Calculated properties

| compound | case | functional | result |
|---|---|---|---|
| [Ru(NH3)5(OH)]⁺ cation in water | octahedral, singlet | ωB97M-V/SMD//B3LYP-D4 with no outer waters | IAO charge on Ru 0.73 e; average IAO charge per NH3 ligand 0.20 e; net charge of the coordinated OH group in the intrinsic atomic orbital basis -0.75 e; most positive H atomic charge (IAO) 0.344 e |
| aqueous [Ru(C10H8N2)(H2O)4]³⁺ | octahedral, doublet, ligand bound by 2 ring N; ligand, in any protonation state: 2,2′-bipyridine | ωB97M-V/SMD//B3LYP-D4 with no outer waters | IAO charge on Ru 1.34 e; intrinsic atomic orbital charge on the 2,2′-bipyridine ligand 0.72 e; IAO charge per coordinated H2O (avg.) 0.23 e; most positive H atomic charge (IAO) 0.460 e; Ru spin population 0.94 |